dielectric-dependent range-separated hybrid r²SCAN predicts that Mo-site W paired with a neighbouring S vacancy in free-standing ML 2H-MoS2 (remark: a charge is only barely stable) has a most stable charge state for E_F at midgap of 0.00 e, a stable charge state, max. of 1 e and a most negative stable charge state of -1 e.
rev-vdW-DF2 predicts that Mo-site Co in free-standing 2H-MoSe2 single layer has a most stable charge state for E_F at midgap of 0.00 e.
r²SCAN+rVV10 predicts that interstitial sulfur embedded within a suspended 2H-phase WS2 monolayer subjected to 2% equibiaxial compression (remark: a further charge may be stable) has a most stable charge state for E_F at midgap of 0.00 e.
r²SCAN+rVV10 gives W-site Ta paired with a neighbouring Se vacancy in free-standing ML 2H-WSe2 a most stable charge state for E_F at midgap of -1 e.